DFT results

* rhombohedral In6GaP6Sb (R3m, No. 160): PET-OMAD-S (machine-learned potential) bulk modulus 60 GPa
* hexagonal MgZrPd2 (P63/mmc, No. 194): optPBE-vdW bulk modulus 118 GPa
* orthorhombic Nb3HfO8 (Pmmm, No. 47): MACE-MPA-0 (machine-learned potential) bulk modulus 218 GPa
* FeCoPtMn5 (Pmm2): PET-OMat-S (machine-learned potential) bulk modulus 79 GPa